the gas-phase ion-pair formation e⁻ + TiMeF2 → TiF2⁺ + CH3⁻ + e⁻
functional: PBE0-D3(BJ)//ωB97X-D3(BJ)
remark: not checked against measurements
0 K thermochemical limit for the reaction: 10.68 eV

interstitial nitrogen at the Σ3 (112)[1-10] symmetric tilt GB in IrAl (CsCl structure type), one solute atom per 0.88 nm²
functional: r2SCAN meta-GGA
remark: not checked against measurements
lowest segregation energy relative to an interstitial site in bulk IrAl (negative = favored): -2.16 eV